Calculated properties

a vacant O site with nitrogen introduced, located close to where amorphous Al2O3 meets the (001) face of bixbyite In2O3 (0.1 Å into the amorphous Al2O3 from interface 1) was studied in hybrid DFT (HSE06) (remark: one site in one model; shallow levels aren't counted; includes a wider rearrangement of the stack), where its charge state of lowest formation energy with E_F at the VBM of In2O3 in the bixbyite structure equals 3 e and its charge state of lowest formation energy with E_F at the CBM of In2O3 in the bixbyite structure equals -1 e.